Computed values

Calculations on HgSbI3 (space group No. 148) with r2SCAN+rVV10 yield a barycentre of the filled part of the I 5p band referenced to the valence band edge E_v of -2.49 eV.
With r2SCAN+U, we obtain for CaAg2PuCl8 (space group P2/m) a barycentre of the filled part of the Cl 3p band referenced to the valence band edge E_v of -2.73 eV.